O vacancy with 2 N in place of 2 O beside it near the interface of amorphous HfO2 on amorphous In2O3, depth in a-In2O3 = 0.6 Å, relative to interface 1 by HSE06 (remark: one site in one model; one charge is only metastable; the glass itself may hold the carrier; a nearby site is lower; a lower state of another sort isn't counted; includes a wider rearrangement of the stack; an unsure charge correction; this method missed its lab check) -> transition level above valence band of amorphous In2O3 (+5/+4) 2.84 eV
amorphous 5:1:6 indium-gallium-zinc oxide, In atom (bonded to 6 O; 3.55 Å from the defect) at an O vacancy with one H 2.0 Å away (charge -1; as H on metal; the missing O was bonded to 1 In, 1 Ga and 1 Zn; the metals nearest to the vacant site are Zn at 1.6 Å, Ga at 1.7 Å, In at 2.3 Å, Zn at 3.4 Å and In at 3.4 Å) by LAK on r²SCAN geometries (remark: such values missed their lab check, which had only other elements; a learned potential made the glass; it may ionize in a larger cell; metals trap two of the electrons, and in HSE06 such forms are almost never as stable as charge +1) -> quadrupole coupling C_Q of ¹¹⁵In -299 MHz